First-principles data

| formula | space group | experiment | theory | remark | formation energy from the elements [eV per atom] |
|---|---|---|---|---|---|
| HfZr7O16 | P1 | - | PBE | doubtful: it includes the strain energy of another functional's geometry | -3.44 |
| LaTaO4 | I-4m2, #119 | - | PBE | - | -3.13 |
| Au2CuSn3 | P-31m, #162 | - | WC | - | -0.16 |
| Hf3Zr2N5 | Immm, #71 | - | revPBE | doubtful: it includes the strain energy of another functional's geometry | -1.76 |
| IrCoNiCu | Pmm2, #25 | - | PET-OMat-S (machine-learned potential) | - | 0.06 |
| CaCO | I4mm, #107 | - | MACE-MPA-0 (machine-learned potential) | - | -0.99 |
| C54 TiSi2 | Fddd | formation enthalpy = -42.9 kcal/mol (orthorhombic) | PBEsol | doubtful: it includes the strain energy of another functional's geometry | -0.66 |
| Cd2Mg3Hg5S8TeSe | Pm, #6 | - | MACE-MPA-0 (machine-learned potential) | - | -0.58 |
| Nb8C3N3 | C222, #21 | - | PW91 | doubtful: it includes the strain energy of another functional's geometry | -0.88 |
| Ga2TeSe | P-6m2, #187 | - | PBE+D4 | - | -0.46 |
| HfSiO4 | Pmn21, #31 | HfSiO4 (hafnon (zircon structure), I41/amd): formation enthalpy = -2050.6 kJ/mol (298 K, drop solution calorimetry) | PBEsol | - | -2.99 |
| Hf5WMo2N8 | Pm, #6 | - | LDA | - | -1.48 |
| In2ScGaAl2N6 | Cm, #8 | - | PBEsol | doubtful: it includes the strain energy of another functional's geometry | -0.80 |
| Ta2O5 | Pmmn, #59 | Ta2O5 (phase not stated): formation enthalpy = -488.8 kcal/mol (298 K, combustion calorimetry) | revTPSS | doubtful: it includes the strain energy of another functional's geometry | -2.74 |
| Cs2SiCl2F4 | I4/mmm, #139 | - | PBEsol | - | -2.66 |
| Co2O3 | R-3c | - | PBE | - | -1.04 |
| Cd2Sn2Hg4Te7S | I4/mmm, #139 | - | PBEsol | - | -0.16 |
| SnSi3Ge3C | Cm, #8 | - | PBE | doubtful: it includes the strain energy of another functional's geometry | 0.39 |
| Mg3Cd3Se4S2 | Cm, #8 | - | MACE-MPA-0 (machine-learned potential) | - | -0.97 |
| YGa2N3 | Cmc21, #36 | - | PBEsol | - | -0.93 |
| In5GaAl2P6As2 | Cm, #8 | - | LDA | - | -0.29 |
| SnGe2Si | Cm, #8 | - | PBE | - | 0.07 |
| Hf6In5 | P63/mmc, #194 | - | PBE | - | -0.12 |
| Y2C2IBr | Cm | - | LDA | doubtful: it includes the strain energy of another functional's geometry | -1.18 |